Computed values

* MgScCu2 (P63/mmc): r²SCAN atomic volume 16.6 Å³ per atom
* IrPtAl2 (#123): optB88-vdW elastic stiffness c13 163.8 GPa, elastic stiffness c33 280.8 GPa, elastic stiffness c44 85.76 GPa, polycrystalline Poisson's ratio ν (Hill average) 0.314, isotropic aggregate VP 5.032 km/s, vt (polycrystal) 2.618 km/s